Calculated properties

- cesium magnesium titanium telluride Cs₂MgTiTe₄ (space group I4̄2m, tetragonal): LDA (remark: doubtful) hole effective mass (harmonic mean over directions) 1.330 m_0
- calcium hafnium tin oxide Ca₂HfSnO₆ (space group C2/m, monoclinic): r²SCAN (remark: doubtful) hole effective mass (harmonic mean over directions) 2.252 m_0
- lithium calcium arsenide LiCaAs (space group P6₃/mmc, hexagonal): r²SCAN hole effective mass (harmonic mean over directions) 0.250 m_0
- K₂Li₂SSe (space group P4mm, tetragonal): r²SCAN (remark: doubtful) hole effective mass (harmonic mean over directions) 1.123 m_0
- TlSbTeO6 (space group P312): r²SCAN hole effective mass (harmonic mean over directions) 0.805 m_0
- Ag₄Au₂TaNbSe₄S₄ (space group Pmm2, orthorhombic): PBEsol hole effective mass (harmonic mean over directions) 0.571 m_0, Hill-averaged shear modulus GH 15.14 GPa, VRH-averaged elastic modulus E 39.06 GPa, maximum phonon frequency at Γ (simulation cell) 381.6 1/cm, excess enthalpy over a mechanical mixture of P4̄m2 Ag₄Au₂TaNbS₈ and P4̄m2 Ag₄Au₂TaNbSe₈ -3.619 meV per atom, Poisson's ratio (Voigt–Reuss–Hill average) 0.290
- strontium gallium niobium oxide Sr₂GaNbO₆ (space group I4/m, tetragonal): r²SCAN (remark: doubtful) hole effective mass (harmonic mean over directions) 1.451 m_0
- strontium silver gold oxide Sr₂AgAuO₄ (space group C2/m, monoclinic): LDA (remark: doubtful) hole effective mass (harmonic mean over directions) 1.464 m_0
- Li₂RbPSe₂S₂ (space group Fmm2, orthorhombic): TASK hole effective mass (harmonic mean over directions) 1.612 m_0
- rubidium indium oxide RbInO₂ (space group R3̄m, rhombohedral): r²SCAN+rVV10 (remark: doubtful) hole effective mass (harmonic mean over directions) 1.326 m_0
- Be₃Cd₃SeTe₅ (space group P3m1, trigonal): r²SCAN hole effective mass (harmonic mean over directions) 0.362 m_0
- LiAg4Br5 (space group I4/m): r²SCAN (remark: doubtful) hole effective mass (harmonic mean over directions) 0.830 m_0
- strontium tin nitride SrSnN₂ (space group I4̄2d, tetragonal): r²SCAN hole effective mass (harmonic mean over directions) 0.739 m_0, maximum phonon frequency at Γ (simulation cell) 676.2 1/cm
- Cd₄SSe₂Te (space group R3m, rhombohedral): r²SCAN hole effective mass (harmonic mean over directions) 0.259 m_0
- Li-Hf-Rh-Sn compound LiHfRhSn (space group F4̄3m, cubic): PBEsol (remark: doubtful) hole effective mass (harmonic mean over directions) 0.639 m_0
- barium titanium tin sulfide Ba₂TiSnS₆ (space group R3̄, rhombohedral): LDA hole effective mass (harmonic mean over directions) 0.437 m_0, Hill-averaged shear modulus GH 23.33 GPa, VRH-averaged elastic modulus E 63.50 GPa, maximum phonon frequency at Γ (simulation cell) 379.1 1/cm, Poisson's ratio (Voigt–Reuss–Hill average) 0.361, polycrystalline P-wave velocity 4.823 km/s
- Ag₂ZnGeSe₂S₂ (space group C2, monoclinic): HSE06 hole effective mass (harmonic mean over directions) 0.378 m_0, excess enthalpy over a mechanical mixture of I4̄2m Ag₂ZnGeS₄ and I4̄2m Ag₂ZnGeSe₄ 2.477 meV per atom
- MgZnO2 (space group I41/amd): PBEsol (remark: doubtful) hole effective mass (harmonic mean over directions) 0.820 m_0
- cesium mercury lead selenide Cs₂HgPbSe₄ (space group I4̄, tetragonal): SOGGA11 hole effective mass (harmonic mean over directions) 1.298 m_0, Hill-averaged shear modulus GH 5.50 GPa, VRH-averaged elastic modulus E 14.53 GPa, elastic stiffness constant C11 21.73 GPa, elastic stiffness constant C12 11.99 GPa
- magnesium mercury lead sulfide MgHg₂Pb₂S₅ (space group Imm2, orthorhombic): r²SCAN hole effective mass (harmonic mean over directions) 0.944 m_0
- cesium lithium tin oxide Cs₂Li₂SnO₄ (space group C2/m, monoclinic): revTPSS hole effective mass (harmonic mean over directions) 1.812 m_0
- sodium indium sulfide NaInS₂ (space group R3m, rhombohedral): r²SCAN hole effective mass (harmonic mean over directions) 0.763 m_0
- cesium aluminum chloride Cs₂AlCl₅ (space group P4/mmm, tetragonal): r²SCAN (remark: doubtful) hole effective mass (harmonic mean over directions) 1.949 m_0
- Cd₃Hg₂SeTe₄ (space group R3m, rhombohedral): TASK hole effective mass (harmonic mean over directions) 0.138 m_0
- Ca4CdCuO6 (space group C2/m): PBEsol (remark: doubtful) hole effective mass (harmonic mean over directions) 1.652 m_0
- Fr2PdH6 (space group Fm-3m): r²SCAN hole effective mass (harmonic mean over directions) 1.776 m_0
- Ca₄N₂BrI (space group R3̄m, rhombohedral): LDA hole effective mass (harmonic mean over directions) 0.569 m_0
- Ag2UO4 (space group I4/mmm): HISS+SOC (remark: doubtful) hole effective mass (harmonic mean over directions) 0.657 m_0
- sodium niobium oxide NaNbO₂ (space group R3m, rhombohedral): PBEsol hole effective mass (harmonic mean over directions) 0.665 m_0, Hill-averaged shear modulus GH 97.28 GPa, VRH-averaged elastic modulus E 241.6 GPa, elastic stiffness constant C11 379.0 GPa, elastic stiffness constant C12 108.0 GPa
- barium magnesium tin nitride BaMg₃SnN₄ (space group Cm, monoclinic): PBEsol (remark: doubtful) hole effective mass (harmonic mean over directions) 0.983 m_0
- InGaAl3N5 (space group R3m): TASK hole effective mass (harmonic mean over directions) 0.779 m_0
- Na₂TeBr₄I₂ (space group C2/m, monoclinic): r²SCAN hole effective mass (harmonic mean over directions) 3.431 m_0